DFT results

According to RPBE//rev-vdW-DF2, Rh(CH3C(O)CHC(CH2)O)(C2H4)2(ads) → Rh(C2H4)2(ads) + CH3C(O)CHC(CH2)O(ads) on Rh(211) (remark: this method puts whole depositions too far uphill; a pose with a barely broken bond is lower) has a reaction energy relative to isolated adsorbed species, without coadsorbate interactions of -0.62 eV.

At the r²SCAN+rVV10 level, rutile-phase TiO2 (I-4 structure, (001) layer retaining 50% of its full misfit strain on WO2) (remark: not checked against measurements) shows an elastic strain energy relative to the stress-free state of 67.4 meV per formula unit, an average in-plane normal stress (positive in tension) of 9.0 GPa and an applied biaxial strain (positive for tension) of 3.31 %.

At the rev-vdW-DF2 level, CH2CCH2 on Ru(10-11) (remark: this method missed its lab check) shows an E_ads (negative if bound) of -2.92 eV and a formation energy ΔEf with respect to gaseous CH4 and H2 of 1.78 eV.

According to r²SCAN, an O vacancy occupied by a single H atom in amorphous In-Sn-Zn-O (In:Sn:Zn = 3:1:2) (Fermi energy set to the CBM, with respect to ½O2 and ½H2) (remark: a learned potential made the glass; not checked against measurements; some of its traps are shallow in r2SCAN, and may ionise in a larger cell) has a site-to-site standard deviation of the formation energy in charge state -1 of 0.87 eV.

At the r²SCAN level, an O atom (bonded to 3 Ga; 3.17 Å from the defect) at an O vacancy holding one H (charge -1; as H on metal; the missing O was bonded to 1 In and 3 Ga; nearest metals In at 2.0 Å, Ga at 2.1 Å, Ga at 2.2 Å, Ga at 2.4 Å and Ga at 3.2 Å) in non-crystalline In-Ga oxide of metal composition In:Ga = 1:2 (remark: such values missed their lab check; a learned potential made the glass; metals trap two of the electrons, and in HSE06 such forms are almost never as stable as charge +1) shows a nuclear quadrupole coupling constant C_Q of ¹⁷O of 4.29 MHz and an asymmetry parameter of the nuclear quadrupole interaction of 0.10.

At the rev-vdW-DF2 level, the band of the C-H stretch of CH bonded to two C and Hf (5 modes per cell) at the reacting site before the step O-H* + O-Hf(C5H5)(NMe2)2* → (O)2Hf(C5H5)(NMe2)* + HNMe2 (earlier: HfCp(NMe2)3 binds at O-H and loses NMe2 as HNMe2) on amorphous SiO2 slab bearing 4.1 OH per square nanometer of surface (cell covering 1.5 square nanometres) (remark: such values missed their lab check in r2SCAN+rVV10; one small patch, and a learned potential made the glass) shows an intensity-weighted centroid of the harmonic frequencies of 3144 cm⁻¹.

According to r²SCAN, oxygen vacancy near the a-HfO2/a-InGaZn4O7 interface (1.8 Å into the amorphous HfO2 from interface 1, total charge +2, reaction: H in the O vacancy + H on a nearby anion → the vacancy + H2) (remark: one path at one site in one model; may include a change elsewhere in the stack; the reactants have a lower arrangement; not checked against measurements) has an ETS − EIS of 0.11 eV and an energy change of the reaction (products minus reactants) of -0.71 eV.

At the PBE0-D3(BJ) level, the gas-phase reaction Si2H6 → SiH3SiH + H2 (remark: the same calculation in ωB97M-V missed its lab check on main-group barriers; the saddle lies below the separated products) shows a ΔH‡(298 K), single step of 201.0 kJ/mol and an entropy of activation at 298 K and 1 bar for a single step of 21 J/(mol K).

According to r²SCAN, an O atom (bonded to 2 In and 2 Ga; 3.23 Å from the defect) at an O vacancy (charge +2; the missing O was bonded to 2 In, 1 Ga and 1 Zn; nearest metals Ga at 2.2 Å, Zn at 2.4 Å, In at 2.4 Å, In at 3.0 Å and Zn at 3.4 Å) in amorphous InGaZnO4 (remark: such values missed their lab check; a learned potential made the glass) has a nuclear quadrupole coupling constant C_Q of ¹⁷O of 3.05 MHz and an asymmetry parameter of the nuclear quadrupole interaction of 0.42.

According to transition-state theory with Eckart tunneling on r²SCAN-D4//ωB97X-D3(BJ), the gas-phase abstraction MoBr4 + CH3 → MoBr3 + CH3Br (remark: not checked against measurements) has a decadic logarithm of the reaction rate constant in cm³ per molecule per second at 100 °C in the high-pressure limit of -13.8, a decadic logarithm of the reaction rate constant in cm³ per molecule per second at 200 °C in the high-pressure limit of -13.4, a decadic logarithm of the reaction rate constant in cm³ per molecule per second at 300 °C in the high-pressure limit of -13.1 and a decadic logarithm of the reaction rate constant in cm³ per molecule per second at 400 °C in the high-pressure limit of -12.9.

According to TASK, an O vacancy near the interface of HfO2/SiO2 on the Si(001) substrate (0.1 Å into the amorphous HfO2 from interface 2, the first interface of SiO2 with HfO2, at a site bonded to 2 Hf + 1 Si) (remark: one site in one model; one charge is only metastable; the glass itself may hold the carrier; a nearby site is lower; a lower state of another sort isn't counted; the defect moves or rebonds away from this site; not converged with the cell's size; the same calculation in HSE06 missed its lab check) has a thermodynamic charge-state transition energy (+1/0) from the top of the silicon valence band of -0.55 eV.

According to rev-vdW-DF2, CHCHCHCHCCHC* → CCHCHCHCCHC* + H* on Ir(111) (remark: this method missed its lab check) has an activation energy (Ea) relative to the adsorbed reactant state of 0.53 eV.

According to PBEsol + Boltzmann transport with a constant mean free path, Nb2Te3 [C2/m] (relaxed using the r2SCAN functional, b the shortest axis and a the longest) (remark: the same calculation in r2SCAN missed its lab check; without dispersion, so weakly bound layers or chains may lie too far apart; the mean Hall coefficient's sign depends on the scattering that is assumed; so anisotropic that a polycrystal's value can lie far from the mean) has a direction-averaged initial slope dρ_H/dB of the ordinary Hall resistivity at 295 K (negative if electron-like) of 4.30 ×10⁻¹⁰ m³/C.

At the PBEsol on rescaled r²SCAN geometries level, a free-standing 1.19 nm diameter [100] nanowire of NiSi [Pnma] (48 atoms per repeat, as Ni24Si24) (remark: not checked against measurements) shows an energy per atom relative to the bulk crystal at 0 K of 0.511 eV/atom and an energy relative to bulk, normalised to the nominal surface area (T = 0 K) of 2.06 J/m2.

At the r²SCAN level, an O vacancy occupied by a single H atom in amorphous In-Ga-Zn-O (In:Ga:Zn = 5:1:3) (Ga–H–Zn bridge in charge state +1, Ga–H 1.72 Å, H–Zn 1.77 Å, min. H···O separation 2.77 Å) (remark: a learned potential made the glass; this method's wavenumbers just missed their lab check) shows a highest H vibrational frequency in the harmonic approximation of 1436 cm⁻¹ and a Bader charge of H of -0.48 e.

At the ωB97M-V/SMD//B3LYP-D4 level, water-induced Si–O bond rupture facilitated by aqueous H3PO4 in the organosilicate low-k model compound Si(OSiH3)(CH3)2-OSiH3 (direct reaction in 1 M etchant without forming an adduct, 3 extra explicit solvent waters) (remark: this method missed its lab check) shows a ΔG of the reactant complex vs. separated reactants (25 °C) of 27.4 kJ/mol, an activation free energy with respect to the isolated reactants at 25 °C (Si–O scission with new Si–O bond formation and 4 H transfers) of 102.8 kJ/mol and a Gibbs free energy of the product complex relative to the separated reactants at 25 °C of 38.2 kJ/mol.

According to rev-vdW-DF2, NbI5* + SiI3* → NbI4* + SiI4* on NbSi2(10-12) (Si termination) (remark: this method missed its lab check; close to its periodic image, so may depend on the cell's size; further bonds break past the saddle) has an E_act vs. separately adsorbed reactants of 0.63 eV.

At the r²SCAN+rVV10 level, the reaction Si-O + HF → Si-F + H-O of one molecule with one Si-O bond in Si32P4O74 model of phosphosilicate glass with one phosphorus atom per eight silicon atoms (at the top of the reaction barrier for one typical 1.6 Å bond, first shell of attacked Si: 4 O, of departing O: 2 Si, starting angle at O 156°) (remark: the glass is a bond-switching model) shows a q_Bader(attacked Si) of 3.28 e, a QTAIM charge of the leaving O atom of -1.54 e, a Bader charge on the F atom of the molecule of -0.82 e and a transferred-H Bader charge of 0.68 e.

At the PBE0-D3(BJ)/SMD//B3LYP-D4 with 12 explicit outer waters level, the aqueous half-reaction [Cu(SO4)(H2O)5] + e⁻ ⇌ [Cu(SO4)(H2O)2]⁻ + 3 H2O (ligand, in any protonation state: sulfate) (remark: the method's mean absolute error on like measurements is 0.19 V) shows an E°_red (vs. SHE) of 0.23 V.

At the HSE06 on r²SCAN geometries level, a Ga atom (bonded to 5 O; 3.15 Å from the defect) at interstitial H (charge +1; as a hydroxyl; nearest metals Zn at 2.4 Å, Ga at 2.6 Å, Ga at 2.6 Å, Zn at 2.8 Å and Zn at 2.8 Å) in non-crystalline Ga-Zn oxide of metal composition Ga:Zn = 5:1 (remark: such values missed their lab check; a learned potential made the glass) shows a nuclear quadrupole coupling constant C_Q of ⁷¹Ga of -16.6 MHz.

At the r²SCAN+rVV10 level, the reaction C6H4N3* + H2 → benzotriazole + H* at a full inhibitor layer of benzotriazole (bound by benzotriazole + NH2* → C6H4N3* + NH3; 3.4 per nm²) on amorphous Si3N4 with 4.3 NH2 and 4.3 NH per nm² (1.16 nm² cell) (remark: this method missed its lab check on layers' densities and losses; its edge-sharing tetrahedra may be unusually reactive; one patch of a glass that a learned potential made; the slab has a lower form) shows an activation barrier relative to the adsorbed state of 2.35 eV, an energy of the transition state with respect to the separated reactants of 2.23 eV, an energy of the adsorbed products relative to the separated reactants of 0.20 eV, an E(separated products) − E(separated reactants) of 1.20 eV and an E_des of the gaseous product of 1.01 eV.

According to r²SCAN+rVV10, single In atom on a pristine 2D GaSe sheet, one monolayer thick and freestanding (as adsorbed) (remark: this method missed its lab check) has a distance from the sheet's mid-plane of 4.61 angstrom.

According to scalar-relativistic r²SCAN, an isolated pair of neutral C and Cd atoms (lowest electronic state found, spin-unrestricted) has a ⟨S²⟩ value at R = 0.15 Å of 2.01, a ⟨S²⟩ value at R = 0.2 Å of 2.01, a ⟨S²⟩ value at R = 0.25 Å of 2.01, a ⟨S²⟩ value at R = 0.3 Å of 2.01, a ⟨S²⟩ value at R = 0.35 Å of 2.01 and a ⟨S²⟩ value at R = 0.4 Å of 2.01.

According to transition-state theory on optB88-vdW//r²SCAN+rVV10, isopropoxodimethylaluminium adsorbed on a full inhibitor layer of acetylacetone (enol) (bound by Hacac + OH* → C5H7O2* + H2O; 3.6 per nm²), less one molecule per cell, on amorphous Al2O3 surface bearing 7.2 OH groups per nm² (surface cell area 1.11 nm², p = 10 Pa) (remark: not checked against measurements; a better pose may have been missed; one patch of a glass that a learned potential made; the slab has a lower form; with estimated vibrations) has a log10(θ) at adsorption-desorption equilibrium for the intact molecule, 250 °C, reactions ignored of -3.9.